DFT results

CaPtP (Pmc21), r2SCAN structure, axes a < c < b | r2SCAN meta-GGA (remark: its Fermi surface is small, so slight doping could change this greatly; it has a gap, or nearly one, in some functional, so may be no metal) | G/A (ballistic) across (111): 0.0197 ×10¹⁵ S/m²
Sn₅Ir₆B₂ (P6̄2m), r2SCAN-relaxed structure | r2SCAN+SOC | G/A (ballistic) across (0001): 0.306 ×10¹⁵ S/m² | G/A (ballistic) across (101̄0): 0.200 ×10¹⁵ S/m² | G/A (ballistic) across (112̄0): 0.206 ×10¹⁵ S/m² | G/A (ballistic) across (101̄1): 0.253 ×10¹⁵ S/m²
Ga₅Mg₂ (I4/mmm), r2SCAN-relaxed structure | r2SCAN+SOC | G/A (ballistic) across (001): 0.286 ×10¹⁵ S/m² | G/A (ballistic) across (100): 0.424 ×10¹⁵ S/m² | G/A (ballistic) across (110): 0.415 ×10¹⁵ S/m² | G/A (ballistic) across (101): 0.351 ×10¹⁵ S/m² | G/A (ballistic) across (111): 0.373 ×10¹⁵ S/m²
weberite-type Ag₂Te₂O₇, r2SCAN-optimized geometry with lattice parameters a < c < b | r2SCAN meta-GGA (remark: its Fermi surface is small, so slight doping could change this greatly; it has a gap, or nearly one, in some functional, so may be no metal) | G/A (ballistic) across (111): 0.0257 ×10¹⁵ S/m²
Hg₂Na₃ (P4₂/mnm), r2SCAN-relaxed structure | HSE06 hybrid DFT | G/A (ballistic) across (001): 0.360 ×10¹⁵ S/m² | G/A (ballistic) across (100): 0.216 ×10¹⁵ S/m² | G/A (ballistic) across (110): 0.221 ×10¹⁵ S/m² | G/A (ballistic) across (101): 0.324 ×10¹⁵ S/m² | G/A (ballistic) across (111): 0.302 ×10¹⁵ S/m²
ScAuSi (P-6m2), r2SCAN structure | HSE06 hybrid DFT | G/A (ballistic) across (0001): 0.0528 ×10¹⁵ S/m² | G/A (ballistic) across (101̄0): 0.0582 ×10¹⁵ S/m² | G/A (ballistic) across (112̄0): 0.0583 ×10¹⁵ S/m² | G/A (ballistic) across (101̄1): 0.0601 ×10¹⁵ S/m²
PdNbSi (Pnma), r2SCAN-optimized geometry with lattice parameters b < a < c | LAK | G/A (ballistic) across (111): 0.385 ×10¹⁵ S/m²
SnBa (Cmcm), after r2SCAN structural relaxation, unit cell with c < a < b | HSE06 hybrid DFT | G/A (ballistic) across (111): 0.101 ×10¹⁵ S/m²
NiHfP (Pnma), r2SCAN-optimized geometry with lattice parameters b < a < c | LAK | G/A (ballistic) across (001): 0.335 ×10¹⁵ S/m² | G/A (ballistic) across (100): 0.439 ×10¹⁵ S/m² | G/A (ballistic) across (010): 0.297 ×10¹⁵ S/m² | G/A (ballistic) across (110): 0.339 ×10¹⁵ S/m² | G/A (ballistic) across (101): 0.410 ×10¹⁵ S/m² | G/A (ballistic) across (011): 0.310 ×10¹⁵ S/m²
Bi2Te3-type In₂Te₃, r2SCAN-relaxed structure | HSE06 hybrid DFT (remark: without dispersion, so weakly bound layers or chains may lie too far apart) | G/A (ballistic) across (0001): 0.127 ×10¹⁵ S/m² | G/A (ballistic) across (101̄0): 0.0738 ×10¹⁵ S/m² | G/A (ballistic) across (112̄0): 0.0734 ×10¹⁵ S/m² | G/A (ballistic) across (101̄1): 0.0751 ×10¹⁵ S/m²
AlB₂ (P6/mmm) | r2SCAN meta-GGA (remark: not checked against measurements) | G/A (ballistic) across (0001): 1.02 ×10¹⁵ S/m² | G/A (ballistic) across (101̄0): 0.744 ×10¹⁵ S/m² | G/A (ballistic) across (112̄0): 0.708 ×10¹⁵ S/m² | G/A (ballistic) across (101̄1): 0.823 ×10¹⁵ S/m² | average Sharvin conductance per unit area over all plane orientations: 0.819 ×10¹⁵ S/m²
CdCoLa₄ (F4̄3m), r2SCAN-relaxed structure | r2SCAN meta-GGA | G/A (ballistic) across (001): 0.170 ×10¹⁵ S/m² | G/A (ballistic) across (110): 0.168 ×10¹⁵ S/m² | G/A (ballistic) across (111): 0.170 ×10¹⁵ S/m²